First-principles data

Formula; Symmetry; Case; Theory; Remark; Result
Zr4P3S; R-3m, rhombohedral; V_P[0] (site 2 of 2), supercell of 32 atoms; OFR2; -; density of states within about 0.4 eV of the Fermi level 0.528 states/eV per atom
Zr2VN2(110) slab; C2/m, monoclinic; 8.2 Å slab; r²SCAN+rVV10; doubtful: it includes the strain energy of another functional's geometry; surface energy 2.98 J/m2
Al6BP7; R3m, rhombohedral; Se_P (site 4 of 7), 1/21 substitution; r2SCAN; -; "lattice constant a 3.797 Å; lattice constant c 65.45 Å; mean distance from the doped site to its 4 nearest neighbours 2.498 Å; change in volume per atom 0.387 %"
Rh2In2Sn(100) slab; P4/mbm, tetragonal; 7.1 Å slab; HSE06; -; density of states within about 0.2 eV of the Fermi level 0.480 states/eV per atom
SrYAgSe3; P2_1/m, monoclinic; -; WC; doubtful: it includes the strain energy of another functional's geometry; energy of formation -1.55 eV/atom
Zr6CoSe2; P31m, trigonal; Se_i[0], supercell of 27 atoms; PBEsol; doubtful: a reported test of magnetic order or of stability may not show what is said of it; largest shift of a host atom 2.278 Å
CuFeSb; -; (100) slab, ~8 Å thick; HSE06; doubtful; work function 4.47 eV
AsSeCl; C2/m; sheet, 3 layers; rVV10; -; ionization energy 6.07 eV
Na2HgF4(010) slab; C2/m, monoclinic; 6.8 Å slab; HSE06; -; theoretical smallest direct gap 4.314 eV
CeCoGeH; -; (100) film, about 10 Å thick; PBEsol; -; work function 3.33 eV
Pt6Ni5Si; Cmmm, orthorhombic; -; PBEsol+DMFT; -; theoretical band gap 0.00 eV
Ag2SnS2Se; Cmc21; (100) surface, 12.2 Å film; LDA; doubtful: it includes the strain energy of another functional's geometry; surface energy 0.30 J/m2
Pd3S; Cmcm; Mo substituting for Pd (10-fold site), 1 in 24; PBEsol; -; substitution energy 0.49 eV
Ti4Co7Ge6; Im-3m, cubic; -; HISS; -; density of states within about 0.4 eV of the Fermi level 0.660 states/eV per atom
Nb3Cr(110) slab; Fm-3m, cubic; 11.2 Å slab; r²SCAN+SOC; -; density of states within about 0.2 eV of the Fermi level 1.180 states/eV per atom
CaRu4Sn6; I-42m, tetragonal; Bi_Sn (site 1 of 2), 1/18 substitution; PBEsol; -; substitution energy 0.29 eV
V5Al3(100) slab; I4/mmm, tetragonal; 5.5 Å slab; r²SCAN+D3(BJ)-ATM; -; surface energy 2.44 J/m2
Al5P2AsSb2(100) slab; Imm2, orthorhombic; 4.1 Å slab; MS2; -; theoretical band gap 2.21 eV
Ti5Nb3CN7; Cm, monoclinic; W_Ti (site 3 of 4), 1/10 substitution; r2SCAN; -; "lattice constant a 6.091 Å; lattice constant b 8.660 Å; lattice constant c 6.124 Å; mean distance from the doped site to its 6 nearest neighbours 2.180 Å; change in volume per atom 0.415 %"
RuTlTeO6(11-20) slab; P312, trigonal; 7.9 Å slab; r2SCAN; -; net moment 0.04 μB/atom
Bi2O2Se; I4/mmm, tetragonal; Te_Se, 1/5 substitution; DSH; -; "theoretical widest gap near the Fermi level 0.942 eV; theoretical gap between filled and empty levels 0.942 eV"
CaYAgS3(100) slab; P2_1/m, monoclinic; 7.3 Å slab; r2SCAN; -; ionization energy 5.08 eV
Ca2MnI6; R-3, rhombohedral; -; rVV10; doubtful; hole mass (harmonic mean over directions) 2.701 m_e
monoclinic Pt3Si; -; As_Si, 1/8 substitution; MACE-MPA-0 (machine-learned potential); -; substitution energy 1.66 eV
Mn4GaAl5(100) slab; C2/m, monoclinic; 17.7 Å slab; r²SCAN+rVV10; -; work function 4.62 eV
ScTiAl6; P4/mmm, tetragonal; Al_Sc[0], pure-element reservoirs, 32-atom supercell; PET-OMat-S (machine-learned potential); -; defect formation energy 2.33 eV
Ca3Pd9B2Ge; P-3; Sc substituting for Ca (12-fold site), 1 in 9; SOGGA; -; density of states within about 0.4 eV of the Fermi level 0.339 states/eV per atom
Ni8Au; I4/mmm, tetragonal; Pd_Ni (next to 2 Au and 10 Ni), dopant: Pd, 6.25%; r2SCAN; -; "density of states within about 0.4 eV of the Fermi level 1.077 states/eV per atom; spin polarisation near the Fermi level -72.98 %; net spin moment of the cell 11.6 μB; largest spin moment on one atom 0.837 μB"
Li2MgCoF6; R3, rhombohedral; -; CAM-B3LYP; -; "shear modulus (Hill average) 42.08 GPa; Young's modulus (Hill average) 107.9 GPa; elastic constant C11 142.8 GPa; elastic constant C12 55.96 GPa; elastic constant C13 52.45 GPa; elastic constant C33 134.7 GPa"
Co2NiCu; I-4m2; -; PBEsol; -; "density of states within about 0.2 eV of the Fermi level 1.117 states/eV per atom; mean Fermi velocity 2.532 10⁵ m/s; spin polarisation near the Fermi level -70.55 %; shear modulus (Hill average) 93.19 GPa; Young's modulus (Hill average) 244.6 GPa; elastic constant C11 281.9 GPa"
La3Rh9B2Ge; P-3m1, trigonal; V_Rh[0] (14-fold site), supercell of 30 atoms; r2SCAN; -; density of states within about 0.4 eV of the Fermi level 0.470 states/eV per atom
Ag8Cu; R-3, rhombohedral; -; MEAM (force field); -; bulk modulus 116 GPa